PBEsol run on NaCl-type ZnO, stress-free, space group Fm-3m, pseudocubic axes a ≤ b ≤ c (remark: the same calculation in r2SCAN+rVV10 missed its lab check; the relaxation didn't fully converge) finished: soft-mode frequency along a = 234 cm-1, soft-mode frequency along b = 234 cm-1, soft-mode frequency along c = 234 cm-1
r2SCAN run on Ta (Im-3m), Bi on Ta's site finished: relaxation volume (216-site supercell) = 6.3 Å³, distance from the defect atom to the nearest Ta atom = 2.98 Å, Bader charge of the Bi defect atom = -0.86 e
rev-vdW-DF2//r2SCAN+rVV10 run on 2×1 reconstruction of the clean Si(001) surface, reaction 2 Sb (top layer) → Sb2(g) + a dimer vacancy (desorption of a group V dimer) at the two atoms of one dimer (bare Sb and bare Sb), surface supercell of 2.36 nm² (remark: not checked against measurements; a spin crossing wasn't calculated; its electronic state is in doubt; no saddle was found) finished: activation barrier = 5.21 eV
r2SCAN run on α-Al2O3 (R-3c), C on O's site next to N on O's site, charge +3, C1 symmetry, local vibrational mode: the highest of 2, shared by the defect's C and N finished: share of the mode's kinetic energy (on the defect's C) = 0.54, share of the mode's kinetic energy (on the defect's N) = 0.45, angle of the motion from the c axis (for the defect's C) = 52 degrees
HSE06 on r2SCAN geometries run on amorphous InGaZnO_x (In/Ga/Zn molar ratio 10/1/1), In atom (neighbours O at 2.04, 2.05, 2.09 and 2.24 Å; nearest metal Zn at 2.98 Å; 2.43 Å from the defect) at an O vacancy (charge +1; the missing O was bonded to 4 In; nearest metals In at 2.2 Å, In at 2.3 Å, In at 2.4 Å and In at 2.7 Å) (remark: not checked against measurements; a learned potential made the glass; it may ionize in a larger cell; this method's Ga and In couplings were 30 to 70% too small in two measured radicals; the isotropic part lacks core polarization; this form is never the stable one in HSE06) finished: isotropic ¹¹⁵In hyperfine coupling = 275 MHz, principal ¹¹⁵In hyperfine value (smallest in size) = 273 MHz, principal ¹¹⁵In hyperfine value (middle in size) = 275 MHz, principal ¹¹⁵In hyperfine value (largest in size) = 278 MHz
r2SCAN+rVV10 run on clean W(110) surface, full inhibitor layer of benzoic acid (bound by PhCOOH → C7H5O2* + ½ H2), in-plane cell area 1.48 nm², areal density of 2.0 molecules/nm² finished: work function = 4.17 eV
optB88-vdW//r2SCAN+rVV10 run on bare Ru(0001), bis(ethylcyclopentadienyl)ruthenium adsorbed on a full inhibitor layer of acetic acid (bound by AcOH → C2H3O2* + ½ H2; 7.6 per nm²), less one molecule per cell,, 1.57 nm² cell (remark: not checked against measurements) finished: molecular adsorption energy (negative if bound) = -0.81 eV
PBE0-D3(BJ) run on gaseous AuCl(C2Me2), C2Me2: 2-butyne finished: Au-Cl distance (centre to ligand) = 2.239 Å, Au-C distance (centre to ligand) = 2.127 Å, intrinsic atomic orbital charge on the central Au = 0.56 e, Bader charge on the central Au = 0.32 e
r2SCAN run on F_O in amorphous In-Ga-Zn-O (In:Ga:Zn = 5:1:3), O site with Zn–O = 2.06 Å and In–O = 2.09, 2.12, 2.46 Å before defect formation (remark: a learned potential made the glass; not checked against measurements; one site in one model) finished: reaction energy of filling the O vacancy (negative if favourable) (from ½F2, charge 0 when empty and +1 when filled, Fermi level at the conduction band minimum) = -4.90 eV
ωB97M-V//r2SCAN+rVV10 run on amorphous AlOF, reaction Al* + F* + Hhfac(g) → Al(hfac)* + HF(g) at a top Al atom (originally bonded to 4 F and 2 O), reconstructed surface, 1.39 nm² cell (remark: not checked against measurements; a state may be metastable; one site of one small amorphous model) finished: reaction energy of the ligand's uptake = -0.43 eV
ωB97X-D3(BJ) run on transition state of the gas-phase ligand exchange Ta((CH3)3CN)(N(CH3)2)3 + AlH3 → TaH((CH3)3CN)(N(CH3)2)2 + AlH2(N(CH3)2), step 2 of 2 along the singlet reaction coordinate finished: Ta-N distance (bond that the reaction breaks) = 2.25 Å, Ta-N Mayer bond order (bond that the reaction breaks) = 0.49, Al-H distance (bond that the reaction breaks) = 1.93 Å, Al-H Mayer bond order (bond that the reaction breaks) = 0.30, Ta-H distance (bond that the reaction forms) = 1.86 Å, Ta-H Mayer bond order (bond that the reaction forms) = 0.67
r2SCAN ΔSCF on r2SCAN+rVV10 geometries run on clean a-InGaZnO4 slab, F atom (bonded to Si, and to In of the surface) of intact adsorbed SiF4, coverage 0.86 × 10¹⁴ cm⁻² (remark: not checked against measurements; one small patch, and a learned potential made the glass) finished: core-level F 1s binding-energy shift (relative to F bonded to Si in gaseous SiF4) = -3.14 eV, initial-state part of the F 1s shift (relative to F bonded to Si in gaseous SiF4) = -0.80 eV, final-state (screening) part of the F 1s shift (relative to F bonded to Si in gaseous SiF4) = -2.34 eV